Simulation summary

1. Cl substituting for Al at the Σ7 (321)[-111] symmetric tilt grain boundary in CsCl-type RuAl, 1.0 solute atoms per nm²: RPBE (remark: not checked against measurements) segregation energy from the same sort of site in bulk RuAl (negative if bound) (most stable site) -1.06 eV